According to dielectric-dependent r2SCAN hybrid on r2SCAN geometries, interstitial As at the perfect screw dislocation in Si (Fd-3m) (Burgers vector 1/2⟨110⟩, line along ⟨110⟩, core structure: glide set, reconstructed with a double period, one defect per 15.4 Å of line) (remark: the same calculation in r2SCAN missed its lab check) has a binding energy to the dislocation (positive if they attract, Fermi level at mid-gap, charge -1 at the core and 0 in the bulk) of 3.49 eV. At the LAK with a full core hole on r2SCAN geometries level, the O atom (of those within 4 Å) whose 1s level changes most at an O vacancy (charge +2) in a-InGaZnO$_{4}$ model prepared by cooling at 3 K/ps (remark: such values missed their lab check; a learned potential made the glass; some sites aren't minima in HSE06; some sites include a lasting rearrangement of the glass) shows a centroid of the O K-edge absorption (over 528 to 548 eV, with 1 eV broadening, calibrated to ZnO's measured peak, mean over the 4 sites where it's bonded to 1 In, 1 Ga and 1 Zn) of 538.51 eV, a centroid of the O K-edge absorption (over 528 to 548 eV, with 1 eV broadening, calibrated to ZnO's measured peak, mean over the 4 sites where it's bonded to 1 In, 1 Ga and 2 Zn) of 538.68 eV, a shift of the onset of the O K-edge absorption (relative to the same atom without the defect, mean over 38 sites) of -0.20 eV, a shift of the onset of the O K-edge absorption (relative to the same atom without the defect, lowest of 38 sites) of -1.60 eV, a shift of the onset of the O K-edge absorption (relative to the same atom without the defect, highest of 38 sites) of 1.13 eV and a scatter (1σ) of the shift of the onset of the O K-edge absorption (over 38 sites) of 0.60 eV. At the LDA level, wurtzite AlN with 8.33% Zn and 8.33% Hf on the cation sublattice ((0001) film, biaxial strain ε = -1%, one Al$_{40}$Zn$_{4}$Hf$_{4}$N$_{48}$ quasirandom cell, lowest-lying unconstrained +P to −P path found, 48 f.u.) (remark: not checked against measurements) shows a switching barrier of 91.3 meV per formula unit. At the PBEsol on r2SCAN+rVV10 geometries level, an unsupported 6-cation-layer (001) slab cleaved from ferroelectric o-Hf$_{0.5}$Zr$_{0.5}$O$_{2}$ (Pca21) (polarization parallel to c, Hf and Zr on alternate planes, 1×2 cell, 2 × (OH⁻ added at the polarization's positive face, H⁺ added at its negative face), 2 Ga substituting Hf and 1 O vacancy per 53 Å² cell, dopants in the outermost cation layer at the polarization's negative face) (remark: not checked against measurements; includes a lasting rearrangement of the host) shows a solution energy (taking up β-Ga2O3 and giving off monoclinic HfO2) of -0.131 eV per Ga. According to transition-state theory with Eckart tunneling on ωB97M-V//ωB97X-D3(BJ), the protonolysis reaction WCl$_{5}$(g) + HBr(g) → WBrCl$_{4}$(g) + HCl(g) (remark: this method missed its lab check on rates; strong spin-orbit coupling is left out) has a log10 of the rate constant in cm³ molecule⁻¹ s⁻¹ (100 °C, high-pressure limit) of -15.6, a log10 of the rate constant in cm³ molecule⁻¹ s⁻¹ (200 °C, high-pressure limit) of -15.0, a log10 of the rate constant in cm³ molecule⁻¹ s⁻¹ (300 °C, high-pressure limit) of -14.6 and a log10 of the rate constant in cm³ molecule⁻¹ s⁻¹ (400 °C, high-pressure limit) of -14.3. According to r2SCAN, Fe at the bcc Mo Σ5 (210)[001] symmetric tilt GB (on the most open Mo site of the GB, 1 solute/0.89 nm²) (remark: this method missed its lab check) has a segregation energy from a substitutional site in bulk Mo (negative if bound) of 0.04 eV. According to RPBE//r2SCAN+rVV10, the reaction H(g) → H(surface) on initially unpassivated ruthenium (10$\bar{1}$0) surface with hydrogen adsorbed to an areal density of 2.2 atoms/nm² (surface area of 0.92 nm² per cell) (remark: r2SCAN+rVV10 missed its lab check; its electronic state is in doubt; r2SCAN+rVV10's magnetism here may be an artefact) has a mean reaction energy (from zero up to this coverage) of -2.71 eV. At the optB86b-vdW on r2SCAN geometries level, antimony diffusion via vacancies in Mo$_{2}$C (dimolybdenum carbide) (Pbcn, #60) (Mo-site substitution plus Mo vacancy, a < c < b cell convention) (remark: the same calculation in r2SCAN missed its lab check) shows an activation energy of diffusion at a fixed vacancy concentration of 2.04 eV. According to DD-PBE0 on HSE06 geometries, C on O's site next to In on Hf's site in monoclinic HfO2 (P21/c) (charge 0, spin 1/2, on the O site with 3 Hf at a mean 2.08 Å, about C1 symmetry, nucleus: In with 5 O at 2.05 to 2.42 Å and 1 C at 2.10 Å, part of the defect, 2.1 Å from the atom with the most spin) (remark: the isotropic part lacks core polarization) has an isotropic ¹¹⁵In hyperfine coupling a of -354 MHz and an axial ¹¹⁵In hyperfine coupling b (A∥ = a + 2b) of 6.79 MHz. According to HSE06-D3(BJ)//r2SCAN+rVV10, the reaction Zr(NMe2)4 → Zr(NMe2)3* + NMe2* (dissociative adsorption) on clean m-ZrO$_{2}$($\bar{1}$11) (in-plane supercell area of 1.33 nm²) (remark: r2SCAN+rVV10 missed its lab check on barriers; a higher saddle may lie on the way; a lower path may exist; other bonds change too; the saddle covers only a later part of the step) has an activation barrier (from the adsorbed state) of 1.10 eV and a transition-state energy (relative to the separated reactants) of -2.87 eV. At the r2SCAN+rVV10 level, the reaction In(CH3)3(g) → In(CH3)2* + CH3* (dissociative adsorption) at the two atoms of one dimer (bare As and bare As) on clean (001) surface of GaAs in the c(4×4)β structure (site: central dimer of a block, cell area: 1.28 nm²) (remark: this method missed its lab check on barriers) shows an activation barrier (from the adsorbed state) of 1.09 eV, a transition-state energy (relative to the separated reactants) of 0.48 eV, a reverse barrier of 1.92 eV and an overall barrier (largest rise from any state to a later one) of 1.09 eV. At the PBEsol level, the band of the Si-O stretch of OH bonded to Si (mixed with the bend of OH bonded to Si; motion of the slab's own bonds; the higher in wavenumber of 2 such; 2 modes per cell) at the reacting site before the step O-SiMe3* + AlMe2(OiPr) → O-AlMe(OiPr)* + SiMe4 (earlier: SiMe3(NMe2) binds at O-H and loses NMe2 as HNMe2) on α-cristobalite SiO$_{2}$(101) with a single-silanol density of 4.9 nm⁻² (in-plane cell area of 1.6 nm²) (remark: such values missed their lab check in r2SCAN+rVV10) shows a harmonic wavenumber (intensity-weighted mean) of 952 cm-1. According to RPBE//rev-vdW-DF2, loss of one Cl atom from adsorbed SiCl$_{3}$OH to the surface, forming SiCl$_{2}$OH* and Cl*, on Si-terminated Mo$_{5}$Si$_{3}$(110) (remark: the reactant is unbound in this method, so this means little) has an activation barrier from the adsorbed reactant of 0.86 eV. According to LDA on r2SCAN+rVV10 geometries, a short-circuited ZrB$_{2}$(0001)/Al$_{0.75}$Y$_{0.25}$N(0001)/ZrB$_{2}$(0001) capacitor with a wurtzite film and Zr-terminated electrodes (8 cation layers thick, ordered alloy with zigzag minority-cation chains, AlB$_{2}$-type ZrB$_{2}$ strained to match the film, abrupt interfaces, single domain) (remark: the same calculation in r2SCAN+rVV10 missed its lab check; the electrode is strained by up to 5.6%; carriers spilled into the film in r2SCAN+rVV10, so barriers and fields reflect a pinned band edge, not the interface; includes any change in the interface's bonding) has a change in the electron barrier on polarization switching (pointing away from the electrode minus toward it) of -1.94 eV. According to r2SCAN+rVV10//rev-vdW-DF2, AlH2(Cp)* → AlH$_{2}$* + (Cp)* on Al/Rh-terminated RhAl(110) (remark: the same calculation in rev-vdW-DF2 missed its lab check; an adsorbate's ring lies on the surface, and has nearly left its metal) has an activation barrier from the adsorbed reactant of 0.44 eV. According to r2SCAN+rVV10, a surface Ta atom (bonded to 10 Ta, and to 2 Si of the adsorbate; level with the adsorbate-free surface's top heavy atom) beside the adsorbed product of the step Si2H6 → SiH3* + SiH3* on pristine Ta(110) (adsorbate coverage of 0.81 per nm²) (remark: the product may have lower forms) has a shortest bond length Ta-Ta of 2.82 Å, a longest bond length Ta-Ta of 3.32 Å and a bond length Ta-Si (to the adsorbate) of 2.57 Å. According to harmonic transition-state theory on RPBE//rev-vdW-DF2, the reaction Mo(NH2)Cp2* + H* → Mo(NH2)(Cp)* + CpH* on Mo/N-terminated β-Mo2N(001) (remark: an adsorbate's ring lies on the surface, and has nearly left its metal; only an estimate, as no saddle converged) has a log10 of the forward rate constant in s⁻¹ (200 °C, per site at unit coverages) of -6.1, a log10 of the forward rate constant in s⁻¹ (300 °C, per site at unit coverages) of -2.8 and a log10 of the forward rate constant in s⁻¹ (400 °C, per site at unit coverages) of -0.4. At the ωB97X-D3(BJ) level, the gas-phase oxidative addition Cu(hfac) + SiH2Cl2 → CuH(SiHCl2)(hfac) (hfac: hexafluoroacetylacetonate) shows a Hirshfeld charge on the Cu in the first reactant of 0.47 e, a Si-H distance (reacting bond in the second reactant) of 1.47 Å, a Si-H Mayer bond order (reacting bond in the second reactant) of 0.94 and a Hirshfeld charge on the Si in the second reactant of 0.35 e. According to LAK ΔSCF on r2SCAN geometries, an O atom (of a hydroxyl; neighbours In at 2.26 Å (which has 6 O), In at 2.37 Å (6 O), In at 2.39 Å (5 O); H at 0.973 Å; 0.97 Å from the defect) at interstitial H (charge -1; as a hydroxyl; nearest metals Zn at 2.6 Å, In at 2.7 Å, Ga at 2.8 Å, In at 2.9 Å and In at 2.9 Å) in non-crystalline In–Ga–Zn oxide with [In]:[Ga]:[Zn] = 5:1:6 (remark: a learned potential made the glass; it may ionize in a larger cell; metals trap two of the electrons, and in HSE06 such forms are almost never as stable as charge +1; without the cell's charged background, about 0.2 eV higher per unit of positive charge) has a core-level O 1s binding-energy shift (relative to its element's mean in the defect-free film) of 0.98 eV. According to r2SCAN on r2SCAN+rVV10 geometries, a Cl atom (bonded to W; Cl-W 2.27 Å) of intact adsorbed WOCl4 on bare α-Al2O3(0001) (coverage 0.73 per nm²) (remark: partly dissociated, with a bond stretched by over 18%; at best metastable, as a reacted form is lower; a bond of the surface opens; less sure, as electrons probably drifted into a level that the hole pulls down) has a Bader charge of Cl (with the core hole, counting its charge) of 0.12 e and an adsorbate's gain of Bader electrons with the core hole (which overstates the charge transfer) of 0.25. At the PBEsol level, HfO$_{2}$:(Sc,Mo) in the polar Pca2₁ phase, on 12.5% and 6.25% of cation sites respectively (cell relaxed to zero stress, single Hf$_{26}$Sc$_{4}$Mo$_{2}$O$_{64}$ SQS, all units switched together via the tetragonal structure) (remark: the same calculation in r2SCAN+rVV10 missed its lab check; the tetragonal structure is distorted; real films switch at far lower fields) shows an intrinsic coercive field from the path's steepest slope (forward) of 14.3 MV/cm and an intrinsic coercive field from the path's steepest slope (backward) of 12.3 MV/cm. At the rev-vdW-DF2//r2SCAN+rVV10 level, the etch step CH2F2(g) → CH2F (on 1 Ge) + F (on 1 Ge) (CH2F2 breaking its C-F bond) on bare Ge(111), with adatoms and rest atoms (2×2) (1.66 nm² cell) (remark: not checked against measurements) shows an adsorption energy before reaction (negative if bound) of -0.20 eV and a reaction energy (from the separated reactants to the product) of -1.21 eV. According to HSE06 on r2SCAN geometries, Si3Ge (P-4m2) with Tl on 6.25% of the Ge sites (7.5×10²⁰ cm⁻³) (ordered alloy, periodic array of neutral dopants, at the undoped r2SCAN lattice, no spin-orbit coupling) (remark: this method missed its lab check) has an optical effective mass of the holes of 0.351 m_e and a unscreened plasma energy of 1.72 eV. According to BEEF-vdW on rev-vdW-DF2 geometries, an ordered monolayer of the alcohol C18H38O (R-OH → RO* + ½ H2, R = octadecyl) on bare RuAl(110) surface (molecular coverage 3.99 nm⁻², 1 per periodic cell) (remark: not checked against measurements; r2SCAN+rVV10's magnetism here may be an artefact) has a reaction energy per molecule (from the uncoated surface and the gas, negative if favourable) of -2.02 eV and a work function of the uncoated surface of 4.90 eV.